glassy InGaZnO₄, Ga atom (bonded to 4 O; to 5 O without the defect; 2.41 Å from the defect) at an O vacancy (charge 0; the missing O was bonded to 2 Ga and 2 Zn; nearest metals Ga at 1.4 Å, Zn at 1.6 Å, Zn at 2.3 Å, Ga at 2.4 Å and Zn at 3.5 Å) by LAK on r2SCAN geometries (remark: such values missed their lab check; a learned potential made the glass) => quadrupole coupling C_Q of ⁷¹Ga 19.1 MHz